Calculated properties

1. the gas-phase oxidative addition Cu(hfac) + H2O → CuH(hfac)(OH), hfac: hexafluoroacetylacetonate: ωB97X-D3(BJ) (remark: a species has a lower, rearranged form) Hirshfeld atomic charge q(Cu) in the product 0.60 e